DFT results

formula & space group & system & method & remark & result \\
\hline
rock salt HfN & - & at 2 GPa & PBEsol & - & DOS within ~0.2 eV of E$_{F}$ 0.297 states/eV per atom; average Fermi velocity 11.08 10⁵ m/s \\
ZrTiVN$_{3}$ & P3m1 & +0.8% uniaxial strain along [1-100] & MS2 & - & DOS within ~0.2 eV of E$_{F}$ 0.502 states/eV per atom \\
SnPbGe$_{2}$ & Pmm2 & - & PBE & - & DOS within ~0.2 eV of E$_{F}$ 0.203 states/eV per atom \\
TaMoC2 & R-3m & at 9 GPa & PBEsol+SOC & - & DOS within ~0.2 eV of E$_{F}$ 0.442 states/eV per atom; average Fermi velocity 5.779 10⁵ m/s \\
HfPtSi2 & Pmn21 & -1.2% biaxial strain in the (001) plane & rev-vdW-DF2 & - & DOS within ~0.2 eV of E$_{F}$ 0.296 states/eV per atom \\
PbCdH4 & #123 & pressure: 6 GPa & WC & - & DOS within ~0.2 eV of E$_{F}$ 0.102 states/eV per atom \\
NbVO$_{4}$ & I$\bar{4}$m2 & at 5 GPa & PBEsol & - & DOS within ~0.2 eV of E$_{F}$ 0.528 states/eV per atom; spin polarization near the Fermi level 86.92 % \\
La2TiRuO6 & P4/mmm & - & revPBE & - & DOS within ~0.2 eV of E$_{F}$ 0.245 states/eV per atom \\
PtNiGeSi & Pm & at 5 GPa & optB88-vdW & - & DOS within ~0.2 eV of E$_{F}$ 0.357 states/eV per atom \\
rutile MnO$_{2}$ & - & - & PBE & not the ground state; doubtful & DOS within ~0.2 eV of E$_{F}$ 0.143 states/eV per atom; spin polarization near the Fermi level 91.00 % \\
Cd$_{5}$In$_{3}$ & P3m1 & - & PBE & - & DOS within ~0.2 eV of E$_{F}$ 0.396 states/eV per atom \\
PdCoSi$_{2}$ & P2$_{1}$/m & - & TPSS & - & DOS within ~0.2 eV of E$_{F}$ 0.314 states/eV per atom \\
Co$_{2}$Pd & I4/mcm & - & vdW-DF-C09 & - & DOS within ~0.2 eV of E$_{F}$ 1.231 states/eV per atom; spin polarization near the Fermi level -77.02 %; maximum local spin moment 1.820 μB \\
Ge$_{6}$O & P$\bar{3}$1m & at 5 GPa & PBEsol & doubtful: the k-mesh, or the interpolation on it, may be too coarse & DOS within ~0.2 eV of E$_{F}$ 0.469 states/eV per atom \\
FeCoPdNi & Pmmm & -3% uniaxial strain along [100] & PBE & - & DOS within ~0.2 eV of E$_{F}$ 0.642 states/eV per atom; spin polarization near the Fermi level -55.39 %; maximum local spin moment 2.875 μB \\
Ni$_{3}$S$_{2}$ & R32 & - & LDA (VWN) & - & DOS within ~0.2 eV of E$_{F}$ 0.412 states/eV per atom \\
BC8 Ge & - & - & GFN1-xTB (tight binding) & - & DOS within ~0.2 eV of E$_{F}$ 0.176 states/eV per atom \\
Ta$_{2}$W$_{3}$CN$_{4}$ & Cm & - & PBEsol & - & DOS within ~0.2 eV of E$_{F}$ 0.348 states/eV per atom \\
Re$_{3}$Cr$_{3}$Pt$_{2}$ & Amm2 & - & WC & - & DOS within ~0.2 eV of E$_{F}$ 0.927 states/eV per atom \\
MoB & I41/amd & +1% biaxial strain in the (100) plane & r²SCAN & - & DOS within ~0.2 eV of E$_{F}$ 0.324 states/eV per atom; E$_{strained}$ − E$_{unstrained}$ 4.038 meV per atom; half-trace of the in-plane stress tensor (compression negative) 6.281 GPa \\
TaOsAuZn & P4mm & at 8 GPa & PBE & - & DOS within ~0.2 eV of E$_{F}$ 0.648 states/eV per atom; average Fermi velocity 3.307 10⁵ m/s \\
CaC$_{6}$ & Pm$\bar{3}$m & - & MS2 & - & DOS within ~0.2 eV of E$_{F}$ 0.509 states/eV per atom \\
MnFe$_{2}$ & Fmmm & +3% shear strain between [001] and [100] & PBEsol & - & DOS within ~0.2 eV of E$_{F}$ 1.190 states/eV per atom; average Fermi velocity 2.911 10⁵ m/s; spin polarization near the Fermi level 48.54 %; maximum local spin moment 2.182 μB \\
NbMoS$_{4}$ & - & two-dimensional (2D) nanosheet, -1% biaxial strain in its plane & PBE & - & DOS within ~0.2 eV of E$_{F}$ 0.498 states/eV per atom; E$_{strained}$ − E$_{unstrained}$ 3.176 meV per atom; mean in-plane stress (σ$_{xx}$ + σ$_{yy}$)/2 (negative in compression) -1.515 N/m \\
Cd$_{3}$Cu$_{3}$P$_{4}$ & P$\bar{4}$2m & - & PBEsol & - & DOS within ~0.2 eV of E$_{F}$ 0.457 states/eV per atom \\
ordered Al$_{0.75}$In$_{0.25}$ & I4/mmm & +2% biaxial strain in the (001) plane, other dimensions held & RPBE & - & DOS within ~0.2 eV of E$_{F}$ 0.469 states/eV per atom; average Fermi velocity 13.40 10⁵ m/s; E$_{strained}$ − E$_{unstrained}$ 5.350 meV per atom; half-trace of the in-plane stress tensor (compression negative) 2.087 GPa \\
VFeC & P3m1 & +1.6% uniaxial strain along [0001], other dimensions held & PW91 & - & DOS within ~0.2 eV of E$_{F}$ 0.897 states/eV per atom; average Fermi velocity 2.337 10⁵ m/s; spin polarization near the Fermi level 21.91 %; maximum local spin moment 1.174 μB \\
ScFeRh & Imma & - & PBE & - & DOS within ~0.2 eV of E$_{F}$ 0.834 states/eV per atom; spin polarization near the Fermi level 3.43 %; maximum local spin moment 2.196 μB \\
InGaScSb$_{3}$ & I4mm & - & r²SCAN & - & DOS within ~0.2 eV of E$_{F}$ 0.438 states/eV per atom \\
Mo2SeTe3 & - & sheet & PBE+D3(BJ) & - & DOS within ~0.2 eV of E$_{F}$ 0.328 states/eV per atom \\
ordered InP$_{0.5}$Sb$_{0.5}$ & R3m & +1.5% uniaxial strain along [0001] & r²SCAN & - & DOS within ~0.2 eV of E$_{F}$ 0.027 states/eV per atom \\
HfTa$_{2}$C$_{3}$ & P$\bar{3}$m1 & -1.5% uniaxial strain along [1-100] & r²SCAN & - & DOS within ~0.2 eV of E$_{F}$ 0.271 states/eV per atom \\